First-principles data

r²SCAN+rVV10 run on (111) surface of platinum with 25% of its fcc hollows occupied by oxygen in a 2×2 superstructure, C atom (in C9H9O3Ru; bonded to 3 H and C) of the adsorbed product of the step Ru(dmbd)(CO)3 → C9H9O3Ru* + H* (Ru(dmbd)(CO)3 dissociates at a C-H bond of one of the diene's methyls; dmbd = 2,3-dimethylbutadiene), coverage 0.94 per nm² (remark: the program warned about the relaxation's electronic state; the product may have lower forms) finished: C-H bond length (min) = 1.09 angstrom, length of the longest carbon–hydrogen bond = 1.10 angstrom, C–C bond length = 1.49 angstrom, height relative to the topmost heavy atom of the surface before adsorption = 2.4 angstrom
r²SCAN+rVV10 run on pristine AlN (10-10) facet, C atom (in C2H6N; bonded to 3 H and N; one of 2 alike) of reacted Ta(NMe2)5 (split into C8H24N4Ta (on Al and N) and C2H6N (on Al)), coverage 0.59 per nm² (remark: other products may be lower) finished: C-H bond length (min) = 1.09 angstrom, length of the longest carbon–hydrogen bond = 1.10 angstrom, length of the C–N bond = 1.47 angstrom, height relative to the topmost heavy atom of the surface before adsorption = 2.4 angstrom
r²SCAN+rVV10 run on Ru(0001)-(2×2) with 0.25 ML of O in hcp sites, C atom (bonded to 3 H and Hf) of intact adsorbed Hf(MeCp)2Me(OMe), coverage 0.57 per nm² (remark: at best metastable, as a reacted form is lower) finished: C-H bond length (min) = 1.09 angstrom, length of the longest carbon–hydrogen bond = 1.11 angstrom, length of the C–Hf bond = 2.38 angstrom, height relative to the topmost heavy atom of the surface before adsorption = 1.5 angstrom
r²SCAN+rVV10 run on bare Mo(110), C atom (bonded to 3 H and O; one of 4 alike) of intact adsorbed Ti(OMe)4, coverage 0.89 per nm² finished: C-H bond length (min) = 1.09 angstrom, length of the longest carbon–hydrogen bond = 1.10 angstrom, length of the C–O bond = 1.42 angstrom, height relative to the topmost heavy atom of the surface before adsorption = 3.2 angstrom
r²SCAN+rVV10 run on bare amorphous Al2O3, C atom (bonded to 3 H and Al, and to Al of the surface) of intact adsorbed AlMe3, coverage 0.90 per nm² (remark: one small patch, and a learned potential made the glass; at best metastable, as a reacted form is lower) finished: C-H bond length (min) = 1.09 angstrom, length of the longest carbon–hydrogen bond = 1.10 angstrom, length of the C–Al bond = 2.26 angstrom, C–Al(surf) bond length = 2.05 angstrom, height relative to the topmost heavy atom of the surface before adsorption = 1.8 angstrom
r²SCAN+rVV10 run on OH-terminated m-HfO2(001) (7.6 bridging OH nm⁻²), C atom (bonded to 3 H and N; one of 6 alike) of intact adsorbed HfCp(NMe2)3, coverage 0.95 per nm² (remark: partly dissociated, with a bond stretched by over 18%; at best metastable, as a reacted form is lower) finished: C-H bond length (min) = 1.09 angstrom, length of the longest carbon–hydrogen bond = 1.10 angstrom, length of the C–N bond = 1.46 angstrom, height relative to the topmost heavy atom of the surface before adsorption = 4.5 angstrom
r²SCAN+rVV10 run on Si(100)-(2×1) with every dimer capped by one OH and one H, the OH groups aligned on one side of the row, C atom (in C12H31MoN4; bonded to 3 H and N; C-N 1.46 Å; one of 2 alike) of reacted Mo(NtBu)2(NMe2)2 (turned into C12H31MoN4 (with H from the slab, on O)), coverage 0.42 per nm² (remark: the surface is metastable, as it has a lower form; other products may be lower) finished: C-H bond length (min) = 1.09 angstrom, length of the longest carbon–hydrogen bond = 1.10 angstrom, height relative to the topmost heavy atom of the surface before adsorption = 1.7 angstrom
r²SCAN+rVV10 run on clean (101)-oriented anatase-type TiO2 surface, C atom (bonded to 2 H and 2 C) of intact adsorbed EtCOOH, coverage 0.86 per nm² finished: C-H bond length (min) = 1.09 angstrom, length of the longest carbon–hydrogen bond = 1.10 angstrom, lower end of the C–C bond-length range = 1.50 angstrom, longest C–C bond length = 1.53 angstrom, height relative to the topmost heavy atom of the surface before adsorption = 3.0 angstrom
r²SCAN+rVV10 run on bare NiSi(010), in the setting Pnma, whose b is the shortest axis, C atom (bonded to 3 H and C; one of 2 alike) of intact adsorbed ZnEt2, coverage 0.44 per nm² (remark: the thin slab distorts; the surface is metastable, as it has a lower form; at best metastable, as a reacted form is lower) finished: C-H bond length (min) = 1.09 angstrom, length of the longest carbon–hydrogen bond = 1.10 angstrom, C–C bond length = 1.52 angstrom, height relative to the topmost heavy atom of the surface before adsorption = 2.8 angstrom